DFT results

compound; case; method; remark; result
LiNbO3-type lithium tantalate; Be dopant on a Li site (Be_Li); DD-RSH-CAM; this method missed its lab check; "transition level above valence band (+1/0) 5.96 eV; transition level below conduction band (+1/0) 0.58 eV"
clean InP(110) surface; etch step CH3Cl(g) → CH3 (on 1 P) + Cl (on 1 In) (CH3Cl breaking its C-Cl bond), 1.47 nm² cell; HSE06-D3(BJ)//r2SCAN+rVV10; not checked against measurements; "activation barrier (from the adsorbed state) 0.67 eV; transition-state energy (relative to the separated reactants) 0.04 eV; reverse barrier 1.92 eV"
a-In-Ga-O (cation ratio In:Ga = 1:1); "In atom (bonded to 6 O; 2.49 Å from the defect) at interstitial H (charge -1; as a hydroxyl; nearest metals In at 2.5 Å, In at 2.5 Å, In at 2.6 Å, In at 2.8 Å and Ga at 3.0 Å)"; r2SCAN meta-GGA; "not checked against measurements; a learned potential made the glass; metals trap two of the electrons, and in HSE06 such forms are almost never as stable as charge +1; includes a lasting rearrangement of the glass; without the cell's charged background, about 0.2 eV higher per unit of positive charge; with the core hole its sign may differ"; "initial-state In 1s binding-energy shift (relative to its element's mean in the defect-free film) 0.05 eV; initial-state In 1s binding-energy shift (relative to the same atom without the defect) 0.44 eV"
GaN (gallium nitride); Au dopant on a Ga site (Au_Ga), charge -1, spin 1/2, about C3v symmetry, nucleus: Ga with 4 N at 1.95 to 1.96 Å, 5.15 Å from the atom with the most spin; DD-PBE0 on HSE06 geometries; -; "quadrupole coupling eQVzz/h of ⁶⁹Ga 0.40 MHz; net spin on the atom (in its Voronoi cell) 0.004 electrons"
bilayer of HfSSe (S-Hf-Se from the bottom) in AbC AcB stacking; sites lettered from the bottom, anions in capitals; DFT-LDA; not checked against measurements; "valence band maximum relative to the vacuum above -5.772 eV; conduction band minimum relative to the vacuum above -5.359 eV"
diffusion of the pair of substitutional Sb and a vacancy on Si sites along the coincidence interface of tetragonal MoSi2(110) with N-terminated TiN(111); matched at 4:9 surface cells, rotated by 0.1°, TiN strained by 0.9% and 0.6%; DFT (PBEsol); "the same calculation in r2SCAN missed its lab check; an idealized interface"; segregation energy from the same defect in bulk MoSi2 (negative if bound) -1.68 eV
threefold-coordinated Si with two O and one Si neighbours and an unpaired dangling bond, near the SiO2/Si(001) interface (model 2); 0.9 Å into the amorphous SiO2 from interface 1, total charge 0, reaction: Si• + HF → Si-F + H; RPBE; "one path at one site in one model; an end point may not be fully relaxed; not checked against measurements"; reaction energy from separated reactants to separated products -0.13 eV
RuF5* → RuF4* + F* on Ru(0001) precovered with 15.7 Zn/nm²; 1.02 nm² cell; harmonic transition-state theory on optB88-vdW//rev-vdW-DF2; "the same calculation in rev-vdW-DF2 missed its lab check on clean surfaces' barriers; an adsorbed state may be short-lived; it may split as it lands; may be too fast, as any rise to the separated fragments isn't counted"; "log10 of the forward rate constant in s⁻¹ (200 °C) 9.5; log10 of the forward rate constant in s⁻¹ (300 °C) 9.9; log10 of the forward rate constant in s⁻¹ (400 °C) 10.1"